First-principles data

Al$_{2}$BAs$_{3}$ in P3m1, +3% biaxial strain in the (0001) plane
functional: r²SCAN
volume: 20.9 Å³/atom